DFT results

crystal; space group; system; functional; average outward displacement of the defect's nearest neighbors [Å]; largest atomic shift in the host crystal [Å]
CdHgTe2; R3m; neutral Hg-on-Te antisite (next to 1 Cd and 3 Hg), 28-atom cell; DFT (PBE); 0.144; 0.451
2H-MoSe2; P63/mmc; neutral Mo-on-Se antisite, 24-atom cell; r2SCAN+rVV10; -0.059; 0.064
titanium monoselenide; Pnma; point defect Ti(Se) (q = 0), calculated in a cell of 32 atoms; DFT (PBEsol); 0.033; 0.151
Ge1 Mo1 Si3 W1; P4mm; point defect Si(Ge) (q = 0), calculated in a cell of 24 atoms; DFT-LDA; -0.021; 0.027
rock-salt zirconium mononitride; Fm-3m; point defect V(N) (q = 0), calculated in a cell of 32 atoms; DFT (PBE); 0.044; 0.044
In3GaSe4 (indium gallium selenide); P3m1; point defect V(In) (q = 0) (site 2 of 3), calculated in a cell of 32 atoms; rev-vdW-DF2; -0.401; 1.686
Ru2RhNiAl4; R-3m; neutral Rh-on-Ru antisite, 32-atom cell; DFT (PBE); 0.005; 0.027
InAlAsSb; P3m1; neutral Sb-on-In antisite, 36-atom cell; DFT (PBEsol); 0.122; 0.138
Cu2AlGaS4 (copper aluminum gallium sulfide); I-4; point defect Cu(Al) (q = 0), calculated in a cell of 32 atoms; r2SCAN meta-GGA; 0.002; 0.090
zinc-blende gallium(III) phosphide; -; point defect V(Ga) (q = 0), calculated in a cell of 32 atoms; r2SCAN meta-GGA; -0.069; 0.069
Al4 As1 P2 Sb1; R3m; point defect P(Al) (q = 0) (next to 1 As and 3 Sb), calculated in a cell of 32 atoms; r2SCAN meta-GGA; 0.084; 0.171
Co3Ag3Sb2 (cobalt silver antimonide); P4mm; point defect V(Ag) (q = 0) (next to 6 Ag, 2 Co and 4 Sb), calculated in a cell of 32 atoms; DFT (PBEsol); -0.060; 0.158